| compound | system | theory | remark | ¹⁷O quadrupole coupling constant (C_Q) [MHz] | electric field gradient asymmetry parameter |
|---|---|---|---|---|---|
| amorphous InGaZnO4 generated with a cooling rate of 270 K/ps | O atom (neighbours Ga at 1.83 Å (which has 4 O), Ga at 1.87 Å (4 O), In at 2.16 Å (5 O); 2.41 Å from the defect) at an O vacancy (charge +2; the missing O was bonded to 3 In and 1 Ga; nearest metals In at 2.2 Å, In at 2.3 Å, Ga at 2.3 Å, In at 2.7 Å and In at 3.4 Å) | LAK on r2SCAN geometries | such values missed their lab check; a learned potential made the glass; the structure isn't a minimum in HSE06 | 5.30 | 0.14 |